Compound	System	Theory	Remark	Reaction energy for chemisorption from the gas, with reaction at the surface (negative = exothermic) [eV]
SiH2Cl2 on GaN(0001) with H bonded to the outermost Ga layer, one free Ga site per four	coverage 0.95 per nm², reacted: split into SiH2Cl (on Ga and H) and Cl (on Ga), 1 Si-Cl bond opened	rev-vdW-DF2//r2SCAN+rVV10	not checked against measurements; the slab has an unscreened polarization field; other products may be lower	-1.04